First-principles data

- wurtzite AlN, Li–Si defect pair (Li_Al–Si_Al), charge -1, atom: Li with 4 N at 2.00 to 2.10 Å, part of the defect: r²SCAN ground-state q_Bader(Li) 0.83 e